Computed values

We ran RPBE//r²SCAN+rVV10 on the etch step (*O)3SiF + H2O(g) → (*O)2SiF(OH) + *OH (H2O breaking the Si-O back bond; biaxially strained by -2%) on α-cristobalite SiO2(101) with 4.9 single silanols per nm² (1.57 nm² cell) (remark: r2SCAN+rVV10 missed its lab check on barriers; a higher saddle may lie on the way) and found that its activation barrier (from the adsorbed state) is 1.92 eV, its transition-state energy (relative to the separated reactants) is 1.56 eV and its reverse barrier is 1.17 eV.
We ran HSE06-D3(BJ)//r²SCAN+rVV10 with a CCSD(T) cluster correction on the etch step (*Ge)GeH2Cl → *GeCl + GeH2(g) (GeH2 leaving) on H/Ge(111) at a coverage of one H on every top-layer Ge atom (cell area 1.25 nm²) (remark: r2SCAN+rVV10 missed its lab check on barriers; the products lie above the transition state; the saddle covers only part of the step) and found that its activation barrier is 1.78 eV and its overall barrier (largest rise from any state to a later one, desorption included) is 2.23 eV.
When the etch step (*Si)3Si(CH3) + HCl(g) → (*Si)2SiCl(CH3) + *SiH (HCl breaking the Si-Si back bond) on Si(111), with one H on each top Si atom (1.15 nm² cell) is calculated with rev-vdW-DF2//r²SCAN+rVV10 (remark: r2SCAN+rVV10 missed its lab check on barriers; a lower path may exist), the activation barrier (from the adsorbed state) is 1.68 eV, the transition-state energy (relative to the separated reactants) is 1.52 eV, the reverse barrier is 1.28 eV and the overall barrier (largest rise from any state to a later one) is 1.68 eV.